DFT results

Task: estimate the r2SCAN+rVV10 result for interstitial Ti in cristobalite-like GeSe2 [I-42d].
Answer: shortest Ti–Se bond length, q = +3 2.55 Å, shortest Ti–Se bond length, q = +2 2.55 Å, shortest Ti–Se bond length, q = 0 2.55 Å, shortest Ti–Se bond length, q = -1 2.47 Å, shortest Ti–Se bond length, q = -2 2.41 Å and shortest Ti–Se bond length, q = -3 2.43 Å